We ran DFT-PBEsol on trigonal Mg$_{2}$Cd$_{4}$S$_{3}$Se$_{3}$ (#156) (remark: doubtful) and found that its mean electronic relative permittivity is 5.975 and its long-wavelength refractive index (mean over directions) is 2.444.
We ran DFT-PBEsol on rhombohedral BaLaScHfO$_{6}$ (#146) and found that its mean electronic relative permittivity is 4.512, its long-wavelength refractive index (mean over directions) is 2.124 and its birefringence (extraordinary less ordinary index) is -0.039.
We ran DFT-PBEsol on monoclinic SrY$_{2}$F$_{8}$ (#12) and found that its mean electronic relative permittivity is 2.569 and its long-wavelength refractive index (mean over directions) is 1.603.
We ran r2SCAN+D3(BJ)-ATM on rhombohedral MgGa$_{2}$HfO$_{6}$ (#146) (uniaxial [11$\bar{2}$0] strain of -2.4%) and found that its mean electronic relative permittivity is 3.924 and its long-wavelength refractive index (mean over directions) is 1.981.
When KInCl3 (R3) (+1% biaxial strain in the (0001) plane, other dimensions held) is calculated with AK13, the mean electronic relative permittivity is 2.673 and the long-wavelength refractive index (mean over directions) is 1.635.
When Na2LiTaSSe3 (Cm) is calculated with DFT-PBEsol, the mean electronic relative permittivity is 2.730 and the long-wavelength refractive index (mean over directions) is 1.652.
When As3Ba4BiInTl3 (#8) is calculated with DFT-PBEsol (remark: doubtful), the mean electronic relative permittivity is 14.87 and the long-wavelength refractive index (mean over directions) is 3.857.
When trigonal Ba$_{2}$SrAl$_{2}$MoO$_{9}$ (#164) is calculated with DFT-r2SCAN, the mean electronic relative permittivity is 4.663 and the long-wavelength refractive index (mean over directions) is 2.159.
We ran DFT-PBEsol on tetragonal MgAs$_{2}$ (#98) (remark: doubtful) and found that its mean electronic relative permittivity is 12.05 and its long-wavelength refractive index (mean over directions) is 3.472.
We ran DFT-PBEsol on orthorhombic Ca$_{2}$CdS$_{3}$ (#71) (remark: doubtful) and found that its mean electronic relative permittivity is 6.678 and its long-wavelength refractive index (mean over directions) is 2.584.
When hexagonal K$_{2}$TiH$_{6}$ (#189) (at the lattice parameters of K$_{2}$HfH$_{6}$) is calculated with HLE16, the mean electronic relative permittivity is 3.966, the long-wavelength refractive index (mean over directions) is 1.991 and the birefringence (extraordinary less ordinary index) is 0.604.
We ran DFT-r2SCAN on monoclinic Sr$_{5}$MgS$_{6}$ (#12) and found that its mean electronic relative permittivity is 4.428 and its long-wavelength refractive index (mean over directions) is 2.104.
When Li2ZnBr4 (P-42m) is calculated with r2SCAN+D3(BJ), the mean electronic relative permittivity is 3.006, the long-wavelength refractive index (mean over directions) is 1.734 and the birefringence (extraordinary less ordinary index) is 0.002.
We ran DFT-r2SCAN on KScSe2 (R3m) and found that its mean electronic relative permittivity is 5.742 and its long-wavelength refractive index (mean over directions) is 2.396.
When triclinic K$_{2}$Bi$_{2}$O$_{5}$ (#1) is calculated with EV93, the mean electronic relative permittivity is 3.628 and the long-wavelength refractive index (mean over directions) is 1.905.
When monoclinic Mg$_{2}$Cd$_{2}$STe$_{3}$ (#8) ((001) in-plane biaxial strain of -3.6%) is calculated with r2SCAN+D3(BJ), the mean electronic relative permittivity is 5.819 and the long-wavelength refractive index (mean over directions) is 2.412.
When orthorhombic Y$_{2}$S$_{3}$ (#70) (at the lattice parameters of Sc$_{2}$S$_{3}$) is calculated with DFT-PBEsol (remark: doubtful), the mean electronic relative permittivity is 8.558 and the long-wavelength refractive index (mean over directions) is 2.925. When unstrained Y2S3 (P21/m) is measured, the refractive index is 2.61 (at 589 nm).
We ran DFT-PBEsol on monoclinic Rb$_{2}$TlInTe$_{2}$ (#6) (remark: doubtful) and found that its mean electronic relative permittivity is 7.363 and its long-wavelength refractive index (mean over directions) is 2.713.
When rhombohedral Rb$_{2}$K$_{2}$BeAsP (#160) (uniaxial [11$\bar{2}$0] strain of -1%) is calculated with DFT-PBEsol (remark: doubtful), the mean electronic relative permittivity is 4.610 and the long-wavelength refractive index (mean over directions) is 2.147.
When tetragonal FrLiHgSe$_{2}$ (#119) is calculated with DFT-PBEsol (remark: doubtful), the mean electronic relative permittivity is 6.997 and the long-wavelength refractive index (mean over directions) is 2.645.
When cubic Sr$_{6}$ZrO$_{8}$ (#225) is calculated with r2SCAN+D3(BJ), the mean electronic relative permittivity is 3.394, the long-wavelength refractive index (mean over directions) is 1.842 and the birefringence (extraordinary less ordinary index) is 0.000.
When orthorhombic MgHg$_{2}$Cd$_{2}$S$_{5}$ (#44) is calculated with DFT-PBEsol (remark: doubtful), the mean electronic relative permittivity is 7.522 and the long-wavelength refractive index (mean over directions) is 2.743.
We ran DFT-r2SCAN on monoclinic K$_{2}$AlGaS$_{4}$ (#5) and found that its mean electronic relative permittivity is 3.435 and its long-wavelength refractive index (mean over directions) is 1.853.
We ran DFT-PBEsol on monoclinic FrAu$_{3}$SeS (#8) and found that its mean electronic relative permittivity is 6.241 and its long-wavelength refractive index (mean over directions) is 2.498.